Compound; Case; Method; Remark; Oxygen-17 quadrupolar coupling C_Q [MHz]
amorphous InGaZnO4; O atom (bonded to 2 In and 1 Ga at 1.83 to 2.07 Å), quenched, defect-free, sample ID 3; LAK on r2SCAN geometries; "such values missed their lab check; a learned potential made the glass"; 4.78